DFT results

Calculations on V4Mo3Sn (space group P4/mmm) with r²SCAN yield an ε2^inter(3 eV) of 25 and an ε2^inter(5 eV) of 12.
With r²SCAN, we obtain for Mg4Ag4Zn3 (space group I4/mmm) an ε2^inter(3 eV) of 8.4 and an ε2^inter(5 eV) of 2.2.
With r2SCAN+rVV10, we obtain for La2RhBi4 (space group P-4m2) an ε2^inter(0.5 eV) of 104, an ε2^inter(0.75 eV) of 68, an ε2^inter(1 eV) of 36, an ε2^inter(1.25 eV) of 19, an ε2^inter(1.5 eV) of 13 and an ε2^inter(2 eV) of 7.2.
With r²SCAN, we obtain for PdPt3In4 (space group R3) an ε2^inter(0.5 eV) of 29, an ε2^inter(0.75 eV) of 36, an ε2^inter(1 eV) of 48, an ε2^inter(1.25 eV) of 39, an ε2^inter(1.5 eV) of 31 and an ε2^inter(2 eV) of 23.